Computed values

r2SCAN+rVV10 run on H-terminated Si0.5Ge0.5(100)-(2×1) with one H per dimer atom, etch step (*Ge)(*Si)(*SiH)GeH + HF(g) → (*Si)(*SiH)GeHF + *GeH (HF breaking the Ge-Ge back bond), Ge site, starting neighbours H 1.54 Å, Si 2.40 Å, Si 2.46 Å, Ge 2.44 Å, the 2.44 Å bond breaks, 1.22 nm² surface cell (remark: this method missed its lab check on barriers; one random arrangement of the alloy) finished: Ea (from the adsorbed state) = 1.75 eV, barrier height relative to the separated reactants = 1.52 eV, reverse barrier = 1.06 eV
PBEsol run on diffusion of the O self-interstitial in bulk monoclinic HfO2, charge state of the defect: -2 (remark: the same calculation in r2SCAN missed its lab check; no finite-size charge correction) finished: migration energy (Em) = 0.22 eV
HSE06 run on interstitial H in amorphous InGaZnO4 of low density (4.75 g/cm³), 168-atom sample no. 3, Fermi level at the conduction band minimum, against ½H2 (remark: a learned potential made the glass; the activation energy is too high, to judge by measurements) finished: E_f + Em (lowest formation energy, long-range migration barrier), q = +1 = 0.49 eV
RPBE on r2SCAN geometries run on W in Pm-3n, interstitial Pd (remark: not checked against measurements) finished: E_sol(Pd) vs. bulk Pd = 7.12 eV
r²SCAN run on F-43m GaSb containing 2.7×10²⁰ cm⁻³ of Sn_Ga defects (1.56% of Ga sites), without spin-orbit coupling, r2SCAN+rVV10 cell size and shape kept as before doping, periodically spaced neutral dopants (remark: the same calculation in HSE06 missed its lab check) finished: theoretical doped-minus-undoped band gap difference using the host-like band edges = -0.015 eV
r2SCAN+rVV10 run on Al0.67Sc0.33N (wurtzite), Mg content 8.33% and Si content 8.33% of cation sites, zero stress, single Al24Sc16Si4Mg4N48 SQS, homogeneous polarization switching via the nonpolar h-BN-like phase finished: average anion displacement during polarization switching, measured against the cations = 1.045 Å, effective charge of an anion over its travel = -3.04 e
r2SCAN+rVV10 run on bare InP(110), band of the symmetric Hf-Cl stretch of Cl bonded to Hf and In (mixed with the Hf-P stretch of P bonded to Hf and three In; one mode per cell) at the reacting site after the step HfCl4 → HfCl3* + Cl*, 1.5 nm² cell (remark: noisy force constants; the product may have lower forms) finished: band position (harmonic approximation) = 347 cm-1
HSE06 run on GaN (gallium(III) nitride), B_Ga–Fe_Ga center, charge -1, spin 2, about C1 symmetry, nucleus: Ga with 4 N at 1.91 to 2.00 Å, 3.09 Å from the atom with the most spin (remark: the isotropic part lacks core polarization) finished: principal value of A(⁶⁹Ga) closest to zero = 3.94 MHz, gallium-69 hyperfine parameter along the principal axis of second-strongest coupling = 4.90 MHz, gallium-69 hyperfine parameter along the principal axis of strongest coupling = 6.20 MHz
transition-state theory on r2SCAN+rVV10 run on amorphous Si40C44H60 (SiC:H, [H] = 42 at.%), reaction Si-CH3 + CH3OH → Si-OCH3 + CH4 of one molecule with one Si-CH3 bond, 1.87 Å Si–C bond, the one site taken for a low TS, attacked Si neighbours 1 H and 3 C, leaving C neighbours 3 H and 1 Si, 107°, 112° and 114° to the bond (remark: not checked against measurements; the glass is a bond-switching model; may be several orders of magnitude too high; no tunnelling or back reaction) finished: lg k at 25 °C (rate constant k in s⁻¹, reactant molecule already beside the bond) = -15.2, decadic logarithm of the rate in s⁻¹, normalised per bond, with the dissolved molecules in equilibrium with 1 bar of gas at 25 °C = -23.2
DD-r2SCAN run on ZnO (zinc(II) oxide), P_O, net magnetization 0 μB (q = +3), 1 μB (q = +2), metastable geometry for q = +3 (remark: the same atoms are lower as another defect; a lower electronic state was found; it has rearranged away from the named sites; one charge is never the lowest (negative U); such values missed their lab check) finished: Franck–Condon energy EFC in final charge state +3, from the ground-state geometry of initial charge state +2 = 2.56 eV
ωB97X-D3(BJ) run on post-reaction adduct of Cu(acetylacetonate)2 + BCl3 → Cu(acetylacetonate)Cl + BCl2OC(CH3)(CHC(CH3)(O)) in the gas phase, doublet; acac: acetylacetonate finished: S − ΣS(free reactants) at 298 K, 1 bar = -168.3 J/(mol K), r(Cu–Cl) for the extra bond linking the two reactants = 2.48 Å, Mayer bond order of the additional Cu–Cl bond between the two reactants = 0.37, net charge of the first reactant fragment from Hirshfeld population analysis = 0.55 e, fragment spin population of reactant 1 = 0.88
r²SCAN run on CdTe (cadmium(II) telluride), Ge_Cd, spin-polarized, total moment 0 μB at charge state +2 and 1 μB at charge state +1 finished: mass-weighted atomic displacement between the relaxed +2 and +1 charge states = 3.91 amu^½ Å, max. atomic displacement, +2/+1 = 0.13 Å
r²SCAN run on VN in P-6m2, silver incorporated on the nitrogen sublattice finished: Bader charge on Ag = -0.41 e, μ(Ag) = 0 μB, relaxation volume = 16.1 Å³, closest Ag-V contact = 2.28 Å, closest Ag-N contact = 2.64 Å
rev-vdW-DF2 run on adsorbate-free Mo(110) surface, ordered monolayer of the carboxylic acid C8H8O2 (R-COOH → RCOO* + ½ H2, R = benzyl), surface density 3.58 molecules per nm², 1 in each cell (remark: a carboxylate has bent over, and binds through its carbon too) finished: mean count of surface attachment bonds = 8 per molecule, mean O_ads–Mo_surf bond length = 2.21 Å, mean C_ads–Mo_surf bond length = 2.50 Å
r²SCAN run on alpha-beryllia, F_O–H_i center, defect charge of -2 (remark: such values missed their lab check, which had only other elements; functionals differ on Be's initial-state shifts) finished: initial-state chemical shift of the Be 1s binding energy with respect to the defect-free host, averaged over 2 atoms located 3.2 Å from the center of the defect = -1.21 eV
RPBE on r2SCAN geometries run on AuAl2 in Fm-3m, bismuth incorporated on the aluminum sublattice (remark: not checked against measurements) finished: defect formation energy of dissolved Bi, chemical potentials fixed by bulk Bi and bulk Al = 1.93 eV